First-principles data

With DFT (r2SCAN), we obtain for an O atom (bonded to 2 In, 1 Ga and 1 Zn; 3.90 Å from the defect) at an O vacancy holding one H (charge -1; as H on metal; the missing O was bonded to 1 In, 1 Ga and 1 Zn; nearest metals Zn at 1.5 Å, Ga at 1.9 Å, In at 2.2 Å, Zn at 2.7 Å and In at 3.1 Å) in a-InGaZnO4 at a low density of 5.24 g/cm³ (remark: not checked against measurements; a learned potential made the glass; metals trap two of the electrons, and in HSE06 such forms are almost never as stable as charge +1; without the cell's charged background, about 0.2 eV higher per unit of positive charge; with the core hole its sign may differ) an initial-state O 1s binding-energy shift (relative to its element's mean in the defect-free film) of 0.12 eV and an initial-state O 1s binding-energy shift (relative to the same atom without the defect) of -0.21 eV.